Calculated properties

At the r2SCAN+rVV10 level, cubic perovskite TiLaO3 ((001)-plane biaxial strain: -2.4%) shows a density of states within about 0.2 eV of the Fermi level of 0.378 states/eV per atom and a mean in-plane stress, positive in tension of -10.17 GPa.
At the DFT (LDA) level, orthorhombic Ni2Cu3Co3 in Pmm2 (same cell size and shape as Co3Pd3Ni2) shows a density of states within about 0.2 eV of the Fermi level of 1.349 states/eV per atom, a spin polarisation near the Fermi level of -70.69 % and a largest spin moment on one atom of 1.656 μB.
According to DFT (LDA), orthorhombic TaTiGe2Si2 in F222 has a formation energy of -0.50 eV per atom.
According to DFT-PBE, hexagonal AuPt in P-6m2 (remark: doubtful: it includes the strain energy of another functional's geometry) has an energy relative to the Pm structure of -8.73 meV/atom.